Calculated properties

gaseous BH(iPr)2 (name: diisopropylborane) was studied in PBE0-D3(BJ)//ωB97X-D3(BJ), where its ionization energy without geometry relaxation equals 9.59 eV and its adiabatic ionisation potential (AIP) equals 8.75 eV.
Within one-shot HSE06 on r2SCAN+rVV10 orbitals and geometries, an isolated slab with 6 metal-atom layers built from bulk ferroelectric Pca21 ZrO2 in the (111) orientation (polarization along c, 1×2 cell, OH⁻-capped positive face and H⁺-capped negative face with 2 of each per cell, 1 Si replacing Zr per 92 Å² cell, dopants at the film center) (remark: not checked against measurements; sensitive to the arrangement of H; the k-mesh can miss a band edge) is found to have an ionisation energy of the positively polarised face of 6.92 eV, an E_vac − E_VBM at the negative polar surface of 7.06 eV, an EA (positive polar face) of 1.61 eV, an electron affinity of the negative polar surface of 1.75 eV and a computed band gap (counting any surface states) of 5.3 eV.
Within r2SCAN+rVV10 on rev-vdW-DF2 geometries, an ordered monolayer of the phosphonic acid C7H9O3P (R-PO(OH)2 → RPO3H* + H*, R = benzyl, H* on a surface anion) on bare rutile TiO2(110) (molecules packed at 2.61 per nm², 1 to a cell) (remark: this kind of calculation missed its lab check; sensitive to the slab's thickness; such changes were mostly too negative) is found to have a vacuum level shift ΔE_vac on coating, excluding band bending of -1.23 eV.
Within r²SCAN, F on O's site in amorphous In-Ga-Zn oxide (In:Ga:Zn = 2:1:1) (at an O site originally bonded to Ga at 1.83 Å, Ga at 1.84 Å, Zn at 2.03 Å) (remark: a learned potential made the glass; not checked against measurements; one site in one model) is found to have a Fermi level, counted upwards from the conduction band minimum, at which the ion takes two electrons and parts into a neutral O vacancy and a distant ion (charge +1) of 0.67 eV.
isomerization of cyclic C(CC)CCCHCH(ads) to CHCHC(CC)CC(ads) over Al/Ru-terminated RuAl (110) was studied in harmonic transition-state theory on rev-vdW-DF2 (remark: this method missed its lab check on barriers), where its 200 °C forward rate constant, log10(k/s⁻¹) equals -1.4, its 300 °C forward rate constant, log10(k/s⁻¹) equals 1.2, its 400 °C forward rate constant, log10(k/s⁻¹) equals 3.0 and its lg(k_rev/s⁻¹) at 300 °C equals 6.7.
Within rev-vdW-DF2, Hf(cyclo[CCHCHCHCH])Cp adsorbed on Hf/N-terminated HfN(100) (remark: this method missed its lab check) is found to have an E_form (ref. Hf(s), CH4(g), H2(g)) of 8.79 eV.
Within HSE, a missing phosphorus atom next to hydrogen at an interstitial site in zinc blende GaP (charge -1, spin 1/2, about Cs symmetry, nucleus: Ga with 4 P at 2.36 to 2.37 Å, 3.96 Å from the atom with the most spin, mean of 2 alike) (remark: the isotropic part lacks core polarization) is found to have an isotropic hyperfine parameter a(⁶⁹Ga) of 98.0 MHz and a ⁶⁹Ga anisotropic hyperfine parameter b (A∥ = a + 2b) of 4.96 MHz.
thermal ALD of NiAl on Al-terminated NiAl(100) from Ni(iPr-amd)2, then Al(N(CH3)2)3, then H2 (doses: 10 Pa for 2 s then 100 Pa for 10 s then 100 Pa for 10 s, with 5 s purges, iPr-amd: N,N'-diisopropylacetamidinate) was studied in a mean-field microkinetic model on r2SCAN+rVV10//rev-vdW-DF2 (worse than guessing on published processes) (remark: this model missed its lab check; the model has no sink for the precursor's carbon, so any that stays limits growth; no growth of NiAl, with solid C favoured; that may be false, as this functional puts deposition too far uphill; not yet steady), where its net growth per cycle (GPC) of Al at 200 °C equals 0.18 atoms/nm² and its net growth per cycle (GPC) of Ni at 200 °C equals 0.00 atoms/nm².
A C atom (in C6H16N2Zr; bonded to 3 H and C; one of 2 alike) of the adsorbed product of the step O-H* + O-Zr(NEtMe)3* → (O)2Zr(NEtMe)2* + HNEtMe (earlier: Zr(NEtMe)4 binds at O-H and loses NEtMe as HNEtMe) on amorphous SiO2 with 4.1 OH per nm² (coverage 0.69 per nm²) was studied in r2SCAN ΔSCF on r2SCAN+rVV10 geometries (remark: its lab check passed, but had no case like this; one small patch, and a learned potential made the glass; the surface is metastable, as it has a lower form; the product may have lower forms), where its EB(C 1s) (adsorbate-free surface E_vac = 0, calibrated to one experimental line) equals 290.04 eV.
the reactant complex of the gas-phase protolysis Ir(MeCp)(chd) + HBr → Ir(chd)Br + MeCpH (singlet; MeCpH: 1-methylcyclopentadiene, chd: 1,3-cyclohexadiene) was studied in PW6B95-D3(BJ)//ωB97X-D3(BJ) (remark: not checked against measurements), where its enthalpy change from the free reactants at 298 K equals -26.1 kJ mol⁻¹.
Within r2SCAN ΔSCF on r2SCAN+rVV10 geometries, a C atom (in C3H8AlO2; bonded to 3 H and C; one of 2 alike) of the adsorbed product of the step O-AlMe(OiPr)* + H2O → O-Al(OH)(OiPr)* + CH4 (earlier: AlMe2(OiPr) monomer binds at O-H and loses Me as CH4) on hydroxylated hexagonal La2O3(0001), with 10.0 OH per nm² (coverage 0.83 per nm²) (remark: not checked against measurements; one of several forms of this termination; the surface is metastable, as it has a lower form; the product may have lower forms) is found to have an initial-state part of the C 1s shift (relative to C bonded to 3 H and C in gaseous AlMe2(OiPr)) of -0.36 eV.
Within RPBE on r2SCAN geometries, Pt on Hf's site in HfC (space group Fm-3m) (remark: not checked against measurements) is found to have a solution energy of Pt relative to bulk Pt and bulk Hf of 4.94 eV.
The reaction Hf* + 4 F* + 2 H2(g) → Hf vacancy + HfH2F2(g) + 2 HF(g) at a top Hf atom (originally bonded to 6 F) on amorphous HfOF2 (1.39 nm² cell) was studied in r2SCAN+rVV10 (remark: this method missed its lab check on which materials etch; one site of one small amorphous model), where its ΔE_overall per atom removed equals 7.46 eV.
Within rev-vdW-DF2, the band of the scissor of NH2 bonded to Si (the higher in wavenumber of 2 such; one mode per cell) at the reacting site after the step Ru(chd)(CO)3 → Ru(chd)(CO)2* + CO (chd = 1,3-cyclohexadiene) on β-Si3N4(0001) covered with NH2 (6.0 nm⁻²) and NH (6.0 nm⁻²) (computational cell 1.5 nm² in area) (remark: not checked against measurements; the product may have lower forms) is found to have an infrared band strength per cell for out-of-plane polarisation of 18 km/mol.
Within ωB97M-V/SMD//B3LYP-D4, the aqueous cleavage of the Zn-O bond of Zn(OH)(H2O)2-OZn(OH)(H2O)2 (a cluster model of an oxide of In, Ga, Zn or Sn, such as IGZO or ITO) by H2O2 (keeping its O-O bond) (3 additional explicit water molecules, 1 M etchant, pathway in which the metal first binds the incoming group) (remark: this method missed its lab check; includes the metal's uptake of water; the metal may hold too few waters; forms with a further bridge, which can be much lower, were left out) is found to have a ΔG(INT) relative to isolated reactants (bond unbroken, new metal-bound group other than H₂O, T = 25 °C) of -9.2 kJ mol⁻¹ and a ΔGPC relative to isolated reactants (T = 25 °C) of 6.0 kJ mol⁻¹.
Within RPBE//rev-vdW-DF2, the elementary step Ta(CH3)(NH3)Cl2(ad) → Ta(NH3)Cl2(ad) + CH3(ad) on ε-TaN(10-11) terminated by N atoms is found to have a transition-state energy relative to the adsorbed reactant of 0.62 eV.
the gas-phase dissociative electron attachment e⁻ + La(NMe2)2(OH) → La(NMe2)2 + OH⁻ was studied in r2SCAN-D4//ωB97X-D3(BJ) (remark: not checked against measurements), where its thermochemical threshold Eth(0 K) equals 3.40 eV.
The reaction Mg (adatom) + Ga (top layer) → Mg (top layer) + Ga (adatom) (incorporation of an adatom) on clean (110)-oriented GaAs surface (slab model with a 1.35 nm² lateral cell) was studied in r2SCAN+rVV10, where its average Mg adatom–substrate bond length equals 2.90 Å and its mean magnesium–host bond length with magnesium in the outermost layer equals 2.58 Å.
Within rev-vdW-DF2, SiH3SiH2 adsorbed on Ru/Si-terminated CsCl-type RuSi(110) precovered with 14.4 Si per nm² (slab area 0.97 × 10⁻¹⁴ cm² per cell) (remark: this method missed its lab check on clean surfaces; the surface itself rearranges) is found to have an E_f (vs. SiH4(g), H2(g)) of -0.48 eV.
Within LAK on r2SCAN geometries, an O atom (bonded to 3 Ga; 2.82 Å from the defect) at an O vacancy with one H 3.6 Å away (charge -1; as H on metal; the missing O was bonded to 2 Ga and 1 Zn; the metals nearest to the vacant site are Ga at 1.5 Å, Ga at 1.6 Å, Zn at 2.1 Å, Ga at 3.2 Å and Ga at 3.2 Å) in gallium zinc oxide (amorphous, 2 Ga per 1 Zn) (remark: such values missed their lab check; a learned potential made the glass; metals trap two of the electrons; includes a lasting rearrangement of the glass) is found to have a C_Q(¹⁷O) of 5.88 MHz.
The reaction O-Zr(C5H5)(NMe2)2* → O-ZrH(C5H5)(NMe2)* + MeN=CH2 (β-hydride elimination; following O-H* + ZrCp(NMe2)3 → O-Zr(C5H5)(NMe2)2* + HNMe2; the grafted Zr is bonded to two O of the surface) on hydroxylated m-ZrO2(-111) with 4.5 bridging OH groups per nm² (slab model with a 1.33 nm² lateral cell) was studied in transition-state theory on ωB97M-V//r2SCAN+rVV10 (remark: not checked against measurements; a lower path may exist; the saddle may be that of another motion), where its log10 of k in 1/s for the activated step at a temperature of 100 °C equals -15.6, its log10 of k in 1/s for the activated step at a temperature of 200 °C equals -9.4, its log10 of k in 1/s for the activated step at a temperature of 300 °C equals -5.4 and its log10 of k in 1/s for the activated step at a temperature of 400 °C equals -2.5.
Interstitial arsenic (As_i) diffusion in cubic BN (space group F-43m) (path: the lowest for long-range travel, charge -1) was studied in GGA-PBEsol (remark: a rival form or path lies close; not checked against measurements), where its volume of migration, defined as +∂Em/∂p equals 0.1 Å³, its minimum ∂Em/∂ε_biax over orientations, (001) plane, tensile strain positive equals -224 meV/%, its highest slope of migration energy vs. tensile biaxial strain in the (001) plane among hop orientations equals 277 meV/%, its smallest signed change in migration barrier per unit tensile strain over all orientations, uniaxial stress along [110] equals -162 meV/% and its largest (most positive) strain coefficient of the migration energy among orientations, under uniaxial tension along [110] equals 195 meV/%.
Within RPBE on r2SCAN geometries, zirconium on the molybdenum site in cubic AlMo3 (space group Pm-3n) (chemical potentials bounded by the elemental phases or spontaneous vacancy formation, competing compounds not considered) (remark: not checked against measurements) is found to have a heat of solution of bulk zirconium at the Mo-rich limit of 0.25 eV and a heat of solution of bulk zirconium at the Al-rich limit of -0.06 eV.
The reaction Si-O + NH3 → Si-NH2 + H-O of one molecule with one Si-O bond in glassy SiO_x at x = 1.5 (Si44O66 structural model) (one typical site, bond length 1.62 Å, attacked Si bound to 3 O and 1 Si, leaving O bound to 2 Si with a bond angle of 150°) was studied in transition-state theory on r2SCAN+rVV10 (remark: not checked against measurements; the glass is a bond-switching model; no tunnelling or back reaction), where its decadic logarithm of the kinetic prefactor in s⁻¹ with the zero-point vibrational term at 900 °C equals 10.7.